{"formula": "GaN–amorphous B0.6Al0.4O1.5 interface", "xc": "r2SCAN meta-GGA", "remark": "a learned potential made the glass", "insulator density [g/cm³]": 2.106, "insulator's optical permittivity": 2.210}
{"formula": "Tl in place of Ge or Si at the interface of Si0.5Ge0.5 on Ge(001)", "case": "1.55×10¹⁴ per cm²", "xc": "HSE06 hybrid DFT", "remark": "the alloy is an ordered stand-in", "segregation energy (from the interior of Ge) [eV]": 0.01, "segregation energy (from the interior of Si0.5Ge0.5) [eV]": -0.21, "partition energy (inside Si0.5Ge0.5 less inside Ge) [eV]": 0.22}
{"formula": "1L-GaTe/1L-ZrSe3", "xc": "r²SCAN+rVV10 with HSE06 band edges", "remark": "this method failed a lab check: barrier for holes", "hole barrier from the lower sheet into the upper [eV]": -0.091}
{"formula": "hexagonal Zr3Al3C5(0001)/cubic Rb2SnCl6(111) interface", "xc": "r²SCAN+rVV10 with HSE06 band edges", "remark": "this method failed a lab check: a barrier's change between two metals on one substrate", "electron barrier [eV]": -0.16, "hole barrier [eV]": 3.93}
{"formula": "I41md NbAs(103) on R3c BiAlO3(11-20)", "xc": "r²SCAN+rVV10 with HSE06 band edges", "remark": "this method failed a lab check: a barrier's change between two metals on one substrate", "hole barrier [eV]": 2.53}
{"formula": "KTaO3(110)–V(110) interface", "xc": "r²SCAN+rVV10", "remark": "the interface didn't stay intact", "spacing [Å]": 1.09}
{"formula": "Cd3W on amorphous SiO2", "xc": "r²SCAN with HSE06 band edges", "remark": "a learned potential made the glass; doubtful", "hole barrier [eV]": 5.482}
{"formula": "TaPt3/AlGaAs2(110) metal-semiconductor junction", "xc": "r²SCAN with HSE06 band edges", "remark": "this method failed its lab check", "electron barrier [eV]": 0.85, "hole barrier [eV]": 0.88}
{"formula": "1L-TeO2/1L-MoTe2", "xc": "r²SCAN+rVV10 with HSE06 band edges", "remark": "this method failed a lab check: barrier for holes", "hole barrier from the lower sheet into the upper [eV]": 1.568}
{"formula": "Fm-3m Cu(100) on Cmcm ZrSi(010)", "xc": "r²SCAN+rVV10", "work of separation [J/m²]": 2.97, "shortest distance across [Å]": 2.24, "contact potential [eV]": 0.07}
{"formula": "P63/mmc Ti(10-10) on R-3 NaBiO3(0001)", "xc": "r²SCAN+rVV10", "shortest distance across [Å]": 1.85, "interface dipole [eV]": 0.34}
{"formula": "V3Pt on AlP(110)", "xc": "r2SCAN meta-GGA", "interface energy [J/m²]": 0.89}